First-principles data

BEEF-vdW on rev-vdW-DF2 geometries run on clean Rh(111), ordered monolayer of the carboxylic acid C12H22O2 (R-COOH → RCOO* + ½ H2, R = undec-10-enyl) (remark: this kind of calculation missed its lab check) finished: most stable coverage by energy per molecule (among 4.02, 4.6 and 5.36) = 4.02 molecules/nm²
r²SCAN run on SiTi [#62], rearranged defect that replaces one Ti with B finished: relaxation volume in a 192-site supercell = -5.8 Å^3, minimum interatomic distance between the defect atom and Si = 2.02 Å, net atomic charge of the B defect atom from Bader analysis = -1.91 e
rev-vdW-DF2 run on hydrogen transfer from adsorbed SiHF₂ to the Si-terminated HfSi(210) surface (b < c < a setting) to form adsorbed SiF₂ finished: silicon-hydrogen distance in the activated complex (bond being broken) = 2.04 Å, imaginary frequency of the transition state (magnitude, rigid slab) = 726 cm⁻¹, q_Bader(ads) at the TS = -0.74 e, zero-point energy correction to the forward activation energy = -0.09 eV
HSE run on O_i point defect near the interface of a-SiO₂ on a-InGaZnO₄, 1.8 Å deep in the amorphous SiO₂ measured from interface #1, number of Si bonds 2 for charge +2 e and 2 for charge -2 e (remark: one site in one model) finished: integrated spin density in charge state 0 = 0.00 μB, d(O–O), shortest bond of the O atom, q = 0 = 1.459 Å, intrinsic atomic orbital (IAO) partial charge of O in charge state 0 = -0.47 e
r2SCAN+rVV10 run on CaMgSi₂O₆ glass, one N2 molecule, at one cell's bottleneck, in a ring of 1 Ca, 1 Mg, 3 Si and 5 O atoms, centred 1.49 Å from the nearest atom of the undisturbed glass, closest contact N to O 2.34 Å (remark: not checked against measurements; a learned potential made the glass; bonds of the glass change; a lower path may be missing) finished: permeation activation energy EP (maximum along the most favorable pathway through the glass, measured from the free gas) = 3.25 eV, percolation barrier for diffusion through the glass, measured from the deepest site = 2.72 eV, zero-point vibrational energy correction to the permeation barrier height = 0.07 eV
DFT-LDA run on monoclinic (P21/c) HfO2 with Ag on 6.25% of the cation sites and compensating vacancies on 4.69% of the O sites, stress-free, one quasi-random Hf30Ag2O61 cell finished: average low-frequency dielectric constant at constant strain = 16.8, lowest principal clamped static permittivity ε^S = 14.4, intermediate principal static dielectric constant (strain-clamped) = 17.6, largest principal static dielectric constant at fixed strain = 18.5
r2SCAN with semicore states run on amorphous In-Ga oxide (In:Ga = 2:1), Ga atom (bonded to 5 O at 1.83 to 2.06 Å), defect-free, quenched sample 6 (remark: such values missed their lab check; a learned potential made the glass) finished: C_Q(⁷¹Ga) = -17.2 MHz
LAK on r2SCAN geometries run on Ga₂O₃ in the amorphous phase, O atom (bonded to 3 Ga at 1.85 to 1.90 Å), quenched, defect-free, sample ID 6 (remark: such values missed their lab check; a learned potential made the glass) finished: C_Q(¹⁷O) = 5.11 MHz
r2SCAN ΔSCF on r2SCAN+rVV10 geometries run on fluorinated m-HfO₂(1̄11) at a coverage of 18.3 F atoms nm⁻², C atom (bonded to 3 H and C; C-C 1.53 Å; one of 3 alike) of intact adsorbed Hf(NEtMe)4, areal coverage of 0.76 per square nanometer (remark: its lab check passed, but had no case like this; the surface is metastable, as it has a lower form; a bond of the surface opens) finished: binding energy Eb of the carbon 1s level with respect to the vacuum level of the surface without adsorbates (calibrated to one measured line) = 290.94 eV
transition-state theory with Eckart tunneling on PBE0-D3(BJ)//ωB97X-D3(BJ) run on gas-phase reaction Ru(cyclo[CHCHCHCHN])(EtCp) + Si(OH)3(Si(OH)3) → Ru(cyclo[CHCHCHCHN])(Si(OH)3) + Si(OH)3(cyclo[C(CH2CH3)CHCHCHCH]), second reactant: a molecular model of an oxygen vacancy, which is an Si-Si bond; surface modeled: silica (remark: not checked against measurements; in ωB97M-V at 300 °C it's limited by the products' separation, so only an upper bound; the new group bends back onto the metal, which a surface may not allow) finished: decadic logarithm of the reaction rate constant in cm³ per molecule per second at 100 °C in the high-pressure limit = -49.5, decadic logarithm of the reaction rate constant in cm³ per molecule per second at 200 °C in the high-pressure limit = -40.8, decadic logarithm of the reaction rate constant in cm³ per molecule per second at 300 °C in the high-pressure limit = -35.2, decadic logarithm of the reaction rate constant in cm³ per molecule per second at 400 °C in the high-pressure limit = -31.2
r2SCAN molecular dynamics run on amorphous SiO₂ with fluorine, reconstructed, one impact of a neutral 25 eV F atom, incidence along the surface normal, lateral distance 0.56 Å to the F atom 1.4 Å below the top and 0.92 Å to the Si atom 2.3 Å below the top, slab temperature 0 K (remark: the slab is thin for this impact; one trajectory, not a mean; a learned potential made the glass) finished: max. F depth relative to the highest host atom (positive below, negative above) = 1.88 Å
PBEsol on r2SCAN+rVV10 geometries run on rutile TiO₂ with 1 Gd_Ti and 1 H_i per 16-f.u. cell, lowest-energy arrangement identified, zero stress, space group P1, ideal rutile cell setting with a ≤ b (remark: this method missed its lab check; the rutile cell can't hold a distortion that may lower it) finished: optical dielectric constant along the a axis = 6.85, bb component of the electronic dielectric tensor = 6.83, ε^∞_cc = 8.01
r²SCAN run on Cu [#225], Co–Co solute pair (both atoms on Cu lattice sites), 108-site cell, d = 2.52 Å (sites 2.53 Å apart), 4 host neighbours in common, FM-aligned moments (remark: a lower filling of the d orbitals may be missing) finished: magnetic moment on the Co atom = 1.83 μB
r2SCAN ΔSCF on r2SCAN+rVV10 geometries run on pristine monoclinic ZrO₂(1̄11), C atom (bonded to O and Co, and to O of the surface) of intact adsorbed dicobalt hexacarbonyl tert-butylacetylene, areal coverage of 0.75 per square nanometer (remark: its lab check passed, but had no case like this; at best metastable, as a reacted form is lower; less sure, as electrons probably drifted into a level that the hole pulls down) finished: binding energy Eb of the carbon 1s level with respect to the vacuum level of the surface without adsorbates (calibrated to one measured line) = 292.05 eV
r²SCAN run on ScAl [Pm-3m], Re migration by the vacancy mechanism, on Al's site, paired with a vacancy of Al finished: QTAIM (Bader) net atomic charge of Re at the saddle point = -2.92 e, magnetic moment of Re at the transition state = 0 μB, relaxation volume at the saddle point = 0.4 Å^3, d_min(Re-Sc) at the TS = 2.61 Å, d_min(Re-Al) at the TS = 2.65 Å
r²SCAN run on amorphous phase of InGaZnO₄ (3 K/ps quench), O atom (bonded to 2 In, 1 Ga and 1 Zn; to 1 In, 1 Ga and 1 Zn without the defect; 3.95 Å from the defect) at an O vacancy (charge +2; the missing O was bonded to 2 In and 1 Ga; nearest metals Ga at 2.3 Å, In at 2.5 Å, Zn at 2.6 Å, In at 2.9 Å and Zn at 3.2 Å) (remark: not checked against measurements; a learned potential made the glass; includes a lasting rearrangement of the glass; without the cell's charged background, about 0.2 eV higher per unit of positive charge; with the core hole its sign may differ) finished: initial-state ΔBE(O 1s) vs. the O mean in the defect-free film = 0.18 eV, defect-induced initial-state shift in the O 1s binding energy of the same atom = 0.36 eV